Simulation summary

| formula | space group | experiment | theory | result |
|---|---|---|---|---|
| Nb3NiAl2N | Fd-3m | - | r2SCAN | absorption of a small sphere in water (400 to 700 nm) 14 μm²/μm³; absorption of a small sphere in water (700 to 1350 nm) 4.8 μm²/μm³ |
| Mo2ZnBa3O9 | No. 5 | - | r²SCAN+U | Curie Weiss temperature 25 K |
| BiCaO2Br | No. 11 | - | r2SCAN | mean Bader charge (Ca) 1.59 e; mean Bader charge (Bi) 1.84 e; mean Bader charge (O) -1.32 e; mean Bader charge (Br) -0.80 e |
| Tl3BiTe | P21/m | - | r²SCAN+rVV10 | resistivity times mean free path along worst axis 372 ×10⁻¹⁶ Ω m² |
| ordered Cu4Te0.5S2.5 | No. 216 | - | r2SCAN | electrons per atom (filled shells, Cu 3d) 9.7; band centre from the Fermi level (filled shells, Cu 3d) -2.36 eV; electrons per atom (filled shells, Te 5s) 1.8; band centre from the Fermi level (filled shells, Te 5s) -11.30 eV; electrons per atom (filled shells, Te 5p) 4.7; band centre from the Fermi level (filled shells, Te 5p) -2.70 eV |
| RhSr4Cl3 | No. 13 | - | HSE06 | theoretical band gap 0.0 eV |
| Hg2BrF3 | C2/m | - | r²SCAN+rVV10 | theoretical least direct gap 1.71 eV; theoretical band gap with spin-orbit coupling 1.48 eV |
| C7H16AgB11N4 | P-1 | - | r²SCAN+rVV10 | electron density of states mass 6.5 m_e; effective density of conduction states at 300 K 4.2e+20 per cm³; distance to the next conduction band 0.17 eV; hole mass 32 m_e; hole density of states mass 15 m_e; effective density of valence states at 300 K 1.5e+21 per cm³ |
| PdMg3Y3Si2 | No. 189 | - | r2SCAN | electrons per atom (filled shells, Y 4d) 2.2; band centre from the Fermi level (filled shells, Y 4d) -1.96 eV; electrons per atom (filled shells, Pd 4d) 9.5; band centre from the Fermi level (filled shells, Pd 4d) -3.21 eV; electrons per atom (filled shells, Si 3p) 3.6; band centre from the Fermi level (filled shells, Si 3p) -2.23 eV |
| HfCoSi2 | Immm | - | r2SCAN | unscreened plasma energy of free electrons 2.53 eV; least unscreened plasma energy over polarisations 1.98 eV; lowest plasmon 20.27 eV; sunlight absorbed by an opaque piece 48 %; daylight through a 10 nm film 23 %; width of hyperbolic range 0.00 eV |
| PbHgCaSr | No. 216 | - | r2SCAN | volume 31 Å³/atom |
| ZnPd2Zr | No. 59 | - | r2SCAN | absorption of a small sphere in water (400 to 700 nm) 14 μm²/μm³; absorption of a small sphere in water (700 to 1350 nm) 5.8 μm²/μm³ |
| Na2ZnRh2O6 | C2/m | - | r2SCAN | electron effective mass 5.20 m_e |
| CaO2 | No. 15 | CaO2 (I4/mmm): density = 3.23 g/cm³ | r2SCAN | shear modulus 55.5 GPa; Young's modulus 141 GPa; Poisson ratio 0.27; density 3.24 g/cm³; hydrostatic bulk modulus 103 GPa; universal anisotropy index 0.23 |
| C8H8CuF6N4Sb | No. 2 | - | r²SCAN+rVV10 shifted to the HSE06 gap | refractive index at long wavelengths 1.74; electronic permittivity 3.01; refractive index at 589 nm 1.84; birefringence at long wavelengths 0.216; birefringence at 589 nm 0.338; Abbe number 5.9 |
| SnCuY | No. 62 | - | r2SCAN | states at Fermi level with spin-orbit coupling 0.30 per eV per atom |